W6Si3CN2 (P2) / LAK (remark: doubtful: it includes the strain energy of another functional's geometry) / formation energy 0.1 eV per atom